With B2GP-PLYP-D3(BJ)//ωB97X-D3(BJ), we obtain for gaseous TaH2F (name: fluorodihydridotantalum) (remark: not checked against measurements; a ground state's spin is unsure) an electron affinity (adiabatic) of 0.56 eV and a vertical electron detachment energy of the anion of 0.93 eV.
With ωB97M-V//ωB97X-D3(BJ), we obtain for gaseous Zr(iPr)Cl2 (name: dichloro(isopropyl)zirconium) (remark: not checked against measurements; a ground state's spin is unsure; spin-contaminated) an adiabatic electron affinity (rearranged anion) of 0.90 eV.
Calculations on gaseous TiCl3(PMe3) (name: trichloro(trimethylphosphine)titanium) with ωB97M-V//ωB97X-D3(BJ) (remark: not checked against measurements) yield an electron affinity (adiabatic) of 1.66 eV.
Calculations on gaseous SeHMe (name: hydrido(methyl)selenium) with r²SCAN-D4//ωB97X-D3(BJ) (remark: not checked against measurements; the ion is at best metastable) yield an adiabatic electron affinity (anion is a weakly bound complex of fragments) of -0.25 eV.
With B2GP-PLYP-D3(BJ)//ωB97X-D3(BJ), we obtain for gaseous GaMe2(OMe) (name: methoxodimethylgallium) (remark: not checked against measurements; the ion is at best metastable) an electron affinity (adiabatic) of -0.04 eV and a vertical electron detachment energy of the anion of 0.88 eV.
Calculations on gaseous HfI3 (name: hafnium triiodide) with PBE0-D3(BJ)//ωB97X-D3(BJ) (remark: not checked against measurements; a ground state's spin is unsure) yield an electron affinity (adiabatic) of 1.39 eV.
With r²SCAN-D4//ωB97X-D3(BJ), we obtain for gaseous TeS (name: tellurium monosulfide) (remark: this method's mean absolute error is over its lab check's limit) an electron affinity (adiabatic) of 1.91 eV.
Calculations on gaseous CuCl(CNMe) (name: chloro(methyl isocyanide)copper) with r²SCAN-D4//ωB97X-D3(BJ) (remark: not checked against measurements) yield an electron affinity (adiabatic) of 0.63 eV and a vertical electron detachment energy of the anion of 1.31 eV.
Calculations on gaseous NbO(OMe) (name: methoxooxoniobium) with PBE0-D3(BJ)//ωB97X-D3(BJ) (remark: not checked against measurements; a ground state's spin is unsure) yield an electron affinity (adiabatic) of 1.08 eV and a vertical electron detachment energy of the anion of 1.31 eV.
With ωB97M-V//ωB97X-D3(BJ), we obtain for gaseous SiHMe2Cl (name: chlorodimethylsilane) (remark: the ion is at best metastable) an electron affinity (adiabatic) of -0.79 eV.
With r²SCAN-D4//ωB97X-D3(BJ), we obtain for gaseous SnH3Ph (name: trihydrido(phenyl)tin) (remark: not checked against measurements; the ion is at best metastable) an electron affinity (adiabatic) of -0.09 eV and a vertical electron detachment energy of the anion of 1.34 eV.
Calculations on gaseous IrCp(NH3) (name: ammine(cyclopentadienyl)iridium) with B2GP-PLYP-D3(BJ)//ωB97X-D3(BJ) (remark: not checked against measurements; spin-contaminated) yield an adiabatic electron affinity (rearranged anion) of 0.14 eV and an E(neutral) − E(anion) at the rearranged anion geometry of 0.67 eV.
Calculations on gaseous YCl2(SMe2) (name: dichloro(dimethyl sulfide)yttrium) with ωB97M-V//ωB97X-D3(BJ) (remark: not checked against measurements; a ground state's spin is unsure) yield an adiabatic electron affinity (anion is a weakly bound complex of fragments) of 0.98 eV.
With ωB97M-V//ωB97X-D3(BJ), we obtain for gaseous GeH(py) (name: hydrido(pyridine)germanium) (remark: not checked against measurements; spin-contaminated) an electron affinity (adiabatic) of 0.69 eV.
Calculations on gaseous NtBu (name: tert-butylnitrene) with r²SCAN-D4//ωB97X-D3(BJ) (remark: this method's mean absolute error is over its lab check's limit) yield an electron affinity (adiabatic) of 0.29 eV.
Calculations on gaseous V(SiH3)2 (name: bis(silyl)vanadium) with ωB97M-V//ωB97X-D3(BJ) (remark: not checked against measurements) yield an electron affinity (adiabatic) of 1.93 eV.
Calculations on gaseous SiH3O (name: siloxy radical) with CCSD(T)//ωB97X-D3(BJ) yield an electron affinity (adiabatic) of 3.27 eV.
With PBE0-D3(BJ)//ωB97X-D3(BJ), we obtain for gaseous AlH2Et (name: ethyldihydridoaluminium) (remark: not checked against measurements) an electron affinity (adiabatic) of 0.33 eV and a vertical electron detachment energy of the anion of 0.96 eV.
With ωB97M-V//ωB97X-D3(BJ), we obtain for gaseous HfCl3(thf) (name: trichloro(tetrahydrofuran)hafnium) (remark: not checked against measurements) an electron affinity (adiabatic) of 0.73 eV.
With ωB97M-V//ωB97X-D3(BJ), we obtain for gaseous SnMe3(CH2Ph) (name: (benzyl)trimethyltin) (remark: not checked against measurements; the ion is at best metastable) an electron affinity (adiabatic) of -0.45 eV and a vertical electron detachment energy of the anion of 0.80 eV.
With CCSD(T)//ωB97X-D3(BJ), we obtain for gaseous Al(nBu)Cl2 (name: butyldichloroaluminium) (remark: not checked against measurements) an electron affinity (adiabatic) of 0.82 eV and a vertical electron detachment energy of the anion of 1.94 eV.
With ωB97M-V//ωB97X-D3(BJ), we obtain for gaseous Ga(NH2)3 (name: triamidogallium) (remark: not checked against measurements; the ion is at best metastable) an electron affinity (adiabatic) of -0.27 eV and a vertical electron detachment energy of the anion of 0.64 eV.
Calculations on gaseous Ti(NMe2)3 (name: tris(dimethylamido)titanium) with r²SCAN-D4//ωB97X-D3(BJ) (remark: not checked against measurements; a ground state's spin is unsure) yield an electron affinity (adiabatic) of 0.01 eV and a vertical electron detachment energy of the anion of 0.48 eV.
Calculations on gaseous AlH2(iPr) (name: dihydrido(isopropyl)aluminium) with r²SCAN-D4//ωB97X-D3(BJ) (remark: not checked against measurements) yield an electron affinity (adiabatic) of 0.50 eV and a vertical electron detachment energy of the anion of 1.11 eV.
Calculations on gaseous Fe(PF3)3 (name: tris(trifluorophosphine)iron) with r²SCAN-D4//ωB97X-D3(BJ) (remark: not checked against measurements; a ground state's spin is unsure) yield an electron affinity (adiabatic) of 2.12 eV and a vertical electron detachment energy of the anion of 2.33 eV.
With B2GP-PLYP-D3(BJ)//ωB97X-D3(BJ), we obtain for gaseous Si(CF3)Cl2 (name: dichloro(trifluoromethyl)silicon) an electron affinity (adiabatic) of 2.99 eV.
With ωB97M-V//ωB97X-D3(BJ), we obtain for gaseous TiPhCl2 (name: dichloro(phenyl)titanium) (remark: not checked against measurements) an electron affinity (adiabatic) of 1.87 eV.
Calculations on gaseous GeMe3(OCH2CF3) (name: trimethyl(2,2,2-trifluoroethoxy)germane) with ωB97M-V//ωB97X-D3(BJ) (remark: not checked against measurements; the ion is at best metastable; a dipole-bound anion wouldn't show in this basis) yield an electron affinity (adiabatic) of -0.73 eV.
With ωB97M-V//ωB97X-D3(BJ), we obtain for gaseous MoO(Me-amd) (name: (N,N'-dimethylacetamidinato)oxomolybdenum) (remark: not checked against measurements; a ground state's spin is unsure) an electron affinity (adiabatic) of 0.33 eV and a vertical electron detachment energy of the anion of 0.39 eV.
Calculations on gaseous Co(chd) (name: (1,3-cyclohexadiene)cobalt) with ωB97M-V//ωB97X-D3(BJ) (remark: not checked against measurements; a ground state's spin is unsure) yield an electron affinity (adiabatic) of 0.49 eV.
With B2GP-PLYP-D3(BJ)//ωB97X-D3(BJ), we obtain for gaseous Si(NiPr2) (name: (diisopropylamido)silicon) (remark: not checked against measurements; a ground state's spin is unsure; more diffuse functions might bind the anion more) an electron affinity (adiabatic) of 0.05 eV and a vertical electron detachment energy of the anion of 0.13 eV.
With CCSD(T)//ωB97X-D3(BJ), we obtain for gaseous SbH2Et (name: ethyldihydridoantimony) (remark: not checked against measurements; the ion is at best metastable) an electron affinity (adiabatic) of -0.68 eV and a vertical electron detachment energy of the anion of 0.25 eV.